According to r²SCAN, Lu4Ir7Ge6 [Im-3m] has a wavelength of the reflectance dip of 400 nm and a reflectance at the local minimum of the reflection spectrum of 48 %.
According to r2SCAN+rVV10 shifted to the HSE06 gap, Na4CP2O7·2H2O [P-4] has an ordinary-ray index of refraction at a wavelength of 589 nm of 1.55 and a nc(589 nm) of 1.60.